DFT results

formula  symmetry  functional  formation energy [eV per atom]
copper niobium fluoride (CuNb2F14)  C2  r²SCAN+rVV10  -2.70
scandium copper antimonide (ScCuSb)  F-43m  DFT (r2SCAN)  -0.57